Simulation summary

SrH₄O₃ [Pmc2₁] (+1.6% equibiaxial strain in (100)) was studied in PBE+D3(BJ), where its energy relative to the unstrained cell equals 0.779 meV/atom and its mean in-plane stress, positive in tension equals 1.236 GPa.